r2SCAN+rVV10//rev-vdW-DF2 gives Ta(cyclo[CCHCHCHCH]) adsorbed on Al-terminated Al3Ta(110) (remark: the same calculation in rev-vdW-DF2 missed its lab check) a formation energy (against Ta(s), CH4(g) and H2(g)) of 6.52 eV.
r2SCAN on r2SCAN+rVV10 geometries gives a Cl atom (in Cl2MoO; bonded to Mo; one of 2 alike) of the adsorbed product of the step MoO2Cl2 → MoOCl2* + O* on bare (111)-oriented platinum surface (surface coverage 0.94 nm⁻²) (remark: the program warned about the relaxation's electronic state; the product may have lower forms) a Bader charge of Cl (ground state) of -0.45 e, a Bader charge of Cl (with the core hole, counting its charge) of 0.04 e and an adsorbate's gain of Bader electrons with the core hole (which overstates the charge transfer) of 0.75.
PBEsol gives the RuO₂(110)-supported Rh_6 cluster (bare support) (most stable flat-lying geometry) (remark: the slab's magnetism may be an artefact) a shortest Rh-Rh distance within the cluster of 2.42 Å, a shortest distance to a surface O atom of 1.98 Å, a net Bader charge on the cluster of 1.70 e, a net Hirshfeld spin moment on the cluster of 0.4 μB and an adhesion energy against the free cluster frozen in this shape (positive if bound) of 11.64 eV.
PBEsol on HSE06 geometries predicts that the (Hᵢ + Cl_O) complex in α-aluminium oxide (charge +1, spin 1/2, about C1 symmetry, nucleus: O with 4 Al at 1.84 to 1.98 Å and 1 H at 2.01 Å, 2.01 Å from the atom with the most spin) (remark: this charge is never the stable one) has an isotropic ¹⁷O hyperfine coupling a of -32.7 MHz, an axial ¹⁷O hyperfine coupling b (A∥ = a + 2b) of -9.21 MHz, a quadrupole coupling eQVzz/h of ¹⁷O of 1.90 MHz and a net spin on the atom (in its Voronoi cell) of 0.053 electrons.
r2SCAN gives an O atom (bonded to 2 Ga and 1 Zn; 3.70 Å from the defect) at interstitial H (charge -1; as a hydroxyl; nearest metals Ga at 2.2 Å, In at 2.5 Å, Zn at 2.6 Å, Ga at 2.7 Å and Ga at 2.8 Å) in amorphous InGaZnO₄ quenched at 3 K/ps (remark: not checked against measurements; a learned potential made the glass; it may ionize in a larger cell; metals trap two of the electrons, and in HSE06 such forms are almost never as stable as charge +1; includes a lasting rearrangement of the glass; without the cell's charged background, about 0.2 eV higher per unit of positive charge; with the core hole its sign may differ) an initial-state O 1s binding-energy shift (relative to its element's mean in the defect-free film) of 0.07 eV and an initial-state O 1s binding-energy shift (relative to the same atom without the defect) of 0.04 eV.
PBE0-D3(BJ)//ωB97X-D3(BJ) gives the gas-phase dissociative ionization e⁻ + Ga(OH)3 → Ga(OH)2 + OH⁺ + 2 e⁻ (remark: not checked against measurements) a thermochemical threshold energy at 0 K of 17.12 eV.
r2SCAN predicts that interstitial H in amorphous In-Zn oxide (In:Zn = 1:2) (remark: a learned potential made the glass; not checked against measurements; leaves out levels buried in the valence band; some of its traps are shallow in r2SCAN, and may ionise in a larger cell) has a standard deviation over sites of the filled Kohn-Sham defect level (charge -1, as a hydroxyl beside two trapped electrons) of 0.32 eV.
HSE06 at r2SCAN's lattice predicts that interstitial Si in diamond cubic Si (Fd-3m) (charge -1, C2v symmetry) has a bond length Si-Si (the shortest at the defect, 64-site cell, one k-point) of 2.266 Å.
RPBE gives Zr substituting for Al at the Σ5 (210)[001] symmetric tilt grain boundary in CsCl-type NiAl (one solute atom per 0.73 nm²) (remark: not checked against measurements) a Rice-Wang change in the work of separation per solute atom (negative if embrittling) (solute at its most stable site on either fracture surface) of 0.45 eV.
a collision-limit estimate on ωB97M(2)//PBE0-D3(BJ) predicts that the gas-phase reaction [La(NHMe)3]2 → 2 La(NHMe)3 (remark: not checked against measurements) has a log10 of an upper bound on the high-pressure rate constant in s⁻¹ (200 °C) of -4.7, a log10 of an upper bound on the high-pressure rate constant in s⁻¹ (300 °C) of -0.7 and a log10 of an upper bound on the high-pressure rate constant in s⁻¹ (400 °C) of 2.1.
r2SCAN predicts that cation-codoped polar orthorhombic HfO₂ containing La (12.5% of cation sites) and Mo (6.25% of cation sites) (zero stress, single Hf₂₆La₄Mo₂O₆₄ SQS, homogeneous polarization switching via Pbcm, O ions crossing the cation planes) (remark: the same calculation in r2SCAN+rVV10 missed its lab check; real films switch at far lower fields) has an intrinsic coercive field from the path's steepest slope (forward) of 17.8 MV/cm and an intrinsic coercive field from the path's steepest slope (backward) of 23.9 MV/cm.
r2SCAN+rVV10 gives pentakis(dimethylamido)tantalum adsorbed on a full inhibitor layer of acetic acid (bound by AcOH → C2H3O2* + ½ H2; 7.4 per nm²), less one molecule per cell, on W (110), bare (1.48 nm² supercell) a shortest distance from the molecule's H to an inhibitor's H of 2.30 Å, a height of the precursor's Ta above the undisturbed layer's top heavy atom of 4.5 Å and a net Bader charge of the adsorbed molecule of 0.01 e.